Calculated properties

GGA-PBEsol gives MgCd2Zn2O5 (P1) (-2% biaxial strain in the (001) plane) (remark: doubtful: it relaxed to a cell whose proportions differ from the given one's by over 8%) a hole mass (harmonic mean over directions) of 0.343 m_e, an energy relative to the unstrained cell of 2.849 meV/atom and a mean in-plane stress, positive in tension of -1.725 GPa. rev-vdW-DF2 gives ZrTe5 (Cmcm) (+1.5% uniaxial strain along [001]) a volume of 33.9 Å³/atom. LDA predicts that Na2TiN2 (#164) has a density of states within about 0.2 eV of the Fermi level of 0.234 states/eV per atom. r²SCAN gives Sb2S2Te (I4/mmm) a density of states within about 0.2 eV of the Fermi level of 0.292 states/eV per atom.